Calculated properties

According to HSE06 hybrid DFT, Na2Sn(BO3)2 (R-3) has a computed smallest direct gap of 5.84 eV, a computed electronic band gap Eg with SOC included of 5.29 eV and a computed lowest direct energy gap with spin–orbit effects of 5.84 eV. According to HSE06 hybrid DFT, RhPTe (P213, #198) has a computed smallest direct gap of 1.68 eV, a computed electronic band gap Eg with SOC included of 1.16 eV and a computed lowest direct energy gap with spin–orbit effects of 1.58 eV. At the HSE06 hybrid DFT level, CeYO2Te (I4mm) shows a computed smallest direct gap of 2.55 eV. According to GW (G0W0@r2SCAN), zircon-type YAsO4 (I41/amd, #141) has a computed smallest direct gap of 7.19 eV, a renormalisation factor Z at the valence-band maximum of 0.78, a quasiparticle residue at the bottom of the conduction band of 0.84, a computed electronic band gap Eg with SOC included of 7.19 eV and a computed lowest direct energy gap with spin–orbit effects of 7.19 eV. At the HSE06 hybrid DFT level, NaCeTi2O6 (R32) shows a computed smallest direct gap of 2.08 eV. According to HSE06 hybrid DFT, RhPS (Pca21, #29) has a computed smallest direct gap of 2.52 eV and a computed electronic band gap Eg with SOC included of 2.16 eV. According to r2SCAN meta-GGA, PdAlCr4S8 (I-4m2) has a computed smallest direct gap of 0.44 eV. At the HSE06 hybrid DFT level, P2SeO7 (Pa-3, #205) shows a computed smallest direct gap of 4.92 eV, a computed electronic band gap Eg with SOC included of 4.75 eV and a computed lowest direct energy gap with spin–orbit effects of 4.75 eV. According to r2SCAN+rVV10, C2H5IN6PbS (P21/c, #14) has a computed smallest direct gap of 3.33 eV and a computed electronic band gap Eg with SOC included of 2.92 eV. At the HSE06 hybrid DFT level, C4H10N8O6 (P-1) shows a computed smallest direct gap of 2.91 eV and a computed electronic band gap Eg with SOC included of 2.91 eV. At the HSE06 hybrid DFT level, MnSnSb2O8 (Cmmm) shows a computed smallest direct gap of 0.81 eV. At the HSE06 hybrid DFT level, LiAsO2 (P21/c, #14) shows a computed smallest direct gap of 5.12 eV and a computed electronic band gap Eg with SOC included of 4.99 eV. According to HSE06 hybrid DFT, Li4HI5 (Cm, #8) has a computed smallest direct gap of 4.03 eV, a computed electronic band gap Eg with SOC included of 3.67 eV and a computed lowest direct energy gap with spin–orbit effects of 3.71 eV. At the HSE06 hybrid DFT level, Ag2MgTiSe4 (I-4, #82) shows a computed smallest direct gap of 2.40 eV and a computed electronic band gap Eg with SOC included of 2.01 eV. At the HSE06 hybrid DFT level, Rb3Ba2RhO6 (C2/m, #12) shows a computed smallest direct gap of 1.62 eV. According to HSE06 hybrid DFT, BaCuP (P213, #198) has a computed smallest direct gap of 1.74 eV and a computed electronic band gap Eg with SOC included of 1.48 eV.